First-principles data

* La₆Co₂Pd, (11-20)-oriented film, thickness ≈ 14 Å, indexed as {10-10} in the underlying hexagonal cell, Y substituted for the outermost La: DFT (r2SCAN) work function 2.81 eV
* HfNb₂N (space group P4/nmm), (100)-oriented surface, film thickness 8.1 Å: mBEEF work function 3.43 eV
* cubic K₂IrBr₆, (111)-oriented surface, film thickness 11.7 Å: DFT (LDA) work function 6.00 eV
* Pt₄S₂Se₃Te₃, substitutional Sb on the Te site (Sb_Te) (site 1 of 3) in a sheet, substituted fraction x = 1/6: r2SCAN+D3(BJ) (remark: doubtful) work function 4.58 eV
* TiCo (space group Cmcm), (001)-oriented surface, film thickness 6.0 Å: DFT (r2SCAN) work function 4.34 eV
* ZnAl3 (space group C2/m), (010) surface, 8.4 Å film: DFT (r2SCAN) work function 3.91 eV
* SrCu₃Ge₂ (space group C2/m), (100)-oriented surface, film thickness 14.2 Å: DFT-PBEsol work function 3.67 eV
* LaRh4Ge2 (space group P42/mnm), (100) surface, 11.6 Å film: r2SCAN+SOC work function 4.49 eV